Computed values

1. PbAgLa in #216: r²SCAN net magnetic moment 0.0 μB per atom
2. Ni2TaAl in Fm-3m: r²SCAN net magnetic moment 0.0 μB per atom
3. YbPdTl in P-62m: r²SCAN net magnetic moment 0.0 μB per atom
4. TlPtSe in P213: r²SCAN net magnetic moment 0.0 μB per atom
5. Sr₂GeO₄ in #70: r²SCAN net magnetic moment 0.0 μB per atom
6. Li₄BH₄I₃ in #186: r²SCAN net magnetic moment 0.0 μB per atom
7. SnLu₂C MAX phase: r²SCAN net magnetic moment 0.0 μB per atom
8. ReO2 in P4/mmm: r²SCAN net magnetic moment 0.0 μB per atom
9. AgLiO₂ in #62: r2SCAN+rVV10 net magnetic moment 0.0 μB per atom
10. AgLa₃SiS₇ in #173: r²SCAN net magnetic moment 0.0 μB per atom
11. Ag₂TcSc₂ in #139: PBEsol net magnetic moment 0.0 μB per atom
12. BiCs₃Cl₆ in #225: r2SCAN+rVV10 net magnetic moment 0.0 μB per atom
13. AgNaTe₆ in #123: r2SCAN+rVV10 net magnetic moment 0.0 μB per atom
14. NaAuSe in Cmme: r2SCAN+rVV10 net magnetic moment 0.0 μB per atom
15. W2ReOs4BeB2 in P2/m: r²SCAN net magnetic moment 0.0 μB per atom
16. Br₂O in #141: r2SCAN+rVV10 net magnetic moment 0.0 μB per atom
17. Al₂CaO₄ in #4: r²SCAN net magnetic moment 0.0 μB per atom
18. Ba₃BO₃P in #194: r²SCAN net magnetic moment 0.0 μB per atom
19. ZnCd₃Te₄ in #31: r2SCAN+rVV10 net magnetic moment 0.0 μB per atom
20. GaTeCl in Pnnm: r2SCAN+rVV10 net magnetic moment 0.0 μB per atom
21. SnSr₃Se₂S₂ in #42: r²SCAN net magnetic moment 0.0 μB per atom
22. KGeBrCl2 in Pnma: r2SCAN+rVV10 net magnetic moment 0.0 μB per atom
23. In2O2(CO3) in P1: HSE06 net magnetic moment 0.0 μB per atom
24. AlAc₃O₆ in #36: r²SCAN net magnetic moment 0.0 μB per atom
25. AuAsTe₂ in #156: HSE06 net magnetic moment 0.0 μB per atom
26. Cs₄GeI₃Br₃ in #161: r2SCAN+rVV10 net magnetic moment 0.0 μB per atom
27. AlGaZn in #63: r²SCAN net magnetic moment 0.0 μB per atom
28. SnHf₂C MAX phase in #194: r2SCAN+rVV10 net magnetic moment 0.0 μB per atom
29. Ir3Sn7 in Im-3m: r2SCAN+rVV10 net magnetic moment 0.0 μB per atom
30. Ta₃MgC₄ in #221: r²SCAN net magnetic moment 0.0 μB per atom
31. CdMg₂Y in #216: PBEsol net magnetic moment 0.0 μB per atom
32. SnHg₂F₆ in #2: PBEsol net magnetic moment 0.0 μB per atom